Calculated properties

Compound, Symmetry, Case, Functional, Remark, Result, experiment
Ge1 O6 Si2, No. 15, -, HSE, -, computed direct band gap 6.81 eV, -
boron(III) fluoride, No. 92, -, r2SCAN+D4, -, magnetic moment 0.0 μB per atom, -
Li4In, R-3m, compare: mixture, LDA against the same mixture, -, LDA energy relative to the mixture of competing phases 4 meV per atom, -
SrZnSn, P63/mmc, -, r2SCAN+rVV10, -, density 5.43 g/cm³; decomposition energy (negative if stable) -41 meV per atom; E_coh per atom 2.99 eV/atom; N(EF) 0.13 per eV per atom, -
Mn1 Sb5 U3, No. 193, -, r²SCAN, -, enthalpy of formation -0.6 eV/atom, -
Li2 O2 Zn1, No. 10, -, r2SCANh, -, magnetic moment 0.0 μB per atom, -
Cs2 F6 Po1, No. 225, -, r²SCAN, -, magnetic moment 0.0 μB per atom, -
Cs3U3Se2S4, C2/m, -, GGA-PBE, -, largest local moment 2.39 μB; magnetization 0.00 T; spin polarization ratio at the Fermi energy (absolute value) 0.0 %; ferromagnetic stabilization energy relative to the lowest competing magnetic order -1 meV per magnetic atom, -
Cu1 Te4 Y1 Zn2, No. 160, -, r²SCAN, -, magnetic moment 0.0 μB per atom, -
Li2CrVO4, P2/m, -, r2SCAN+U, the magnetic order is undecided, largest local moment 2.41 μB; magnetization 0.16 T; ferromagnetic stabilization energy relative to the lowest competing magnetic order -53 meV per magnetic atom, -
As1 Ni2 O6, No. 149, -, r2SCAN+U, -, density 5.67 g/cm³; N(EF) 0.36 per eV per atom, -
Co6 La2 Li1, No. 141, -, GGA-PBE, -, largest local moment 1.32 μB; magnetization 0.52 T; spin polarization ratio at the Fermi energy (absolute value) 64 %; ferromagnetic stabilization energy relative to the lowest competing magnetic order 35 meV per magnetic atom, -
NaCaScO3, C2, -, r²SCAN, -, density 3.56 g/cm³; decomposition energy (negative if stable) 30 meV per atom; E_coh per atom 5.74 eV/atom, -
FeNiGe, Pnma, -, r²SCAN, -, computed energy gap 0.0 eV, -
P2 Si2 U5, No. 64, -, r²SCAN, -, enthalpy of formation -0.7 eV/atom, -
Tl2AgSbSe3, P213, -, r2SCAN+rVV10, -, computed energy gap 1.2 eV, -
La2 Na2 O5 Zn1, No. 156, -, HSE, -, mean atomic volume 15 A^3/atom, -
Hf3 N8 P2 Zn1, No. 166, -, HSE, -, computed energy gap 0.0 eV, -
K5Ag2Se2Cl3, I4/mmm, -, rev-vdW-DF2, -, magnetic moment 0.0 μB per atom, -
Cl1 F1 Pd1, No. 31, -, r²SCAN, -, enthalpy of formation -1.0 eV/atom, -
O2 P4 S6, No. 15, -, r2SCAN+D4, -, density 2.15 g/cm³, -
Ag3 Al6 Zn3 Zr4, No. 155, no spin, r²SCAN, -, enthalpy of formation -0.4 eV/atom, -
alpha-B, R-3m, -, GGA-PBE, -, computed energy gap 1.4 eV, "B (phase not stated): band gap 1.56 eV (indirect, extrapolated to 0 K, optical absorption)"
NiMnFeCl6, Pnn2, -, r²SCAN, -, mean atomic volume 20 A^3/atom, -
LiV2F7, C2221, -, r2SCAN+rVV10, -, computed energy gap 0.6 eV, -
Co1 Cs1 Sc1 Se3, No. 63, -, r2SCAN+rVV10, -, magnetic moment 0.0 μB per atom, -
Ba3 Mn2 O6 Zn1, No. 5, -, HSE, -, computed direct band gap 2.83 eV, -
Cl1 Cr1 Se1, No. 156, -, GGA-PBE, -, mean atomic volume 26 A^3/atom, -
LiCuMnS2, P2/m, -, HSE, -, magnetic moment 0.0 μB per atom, -
Fe1 Li1 Mn1 O3, No. 20, -, r²SCAN, -, density 3.99 g/cm³; decomposition energy (negative if stable) 11 meV per atom; E_coh per atom 4.92 eV/atom, -
Cl3 Fe2 La2 Na2, No. 164, -, GGA-PBE, -, largest local moment 1.21 μB; magnetization 0.11 T; spin polarization ratio at the Fermi energy (absolute value) 10 %; ferromagnetic stabilization energy relative to the lowest competing magnetic order 0.0 meV per magnetic atom, -
C1 Cl2 O1 S1, No. 14, -, r2SCAN+D4, -, density 2.02 g/cm³; decomposition energy (negative if stable) 97 meV per atom, -